First-principles data

monoclinic Sb4SeTe5 (P2/m), two-dimensional (2D) nanosheet, 2-layer
functional: r2SCAN+D3(BJ)
electron effective mass: 0.11 electron masses

WMoO6 (Pmc21)
functional: PBE
electron effective mass: 0.79 electron masses

monoclinic Mg3Zn2O5 (C2/m)
functional: PBEsol
electron effective mass: 0.28 electron masses

Cr2ICl2Br3, two-dimensional (2D) nanosheet
functional: PBE
remark: doubtful
electron effective mass: 4.38 electron masses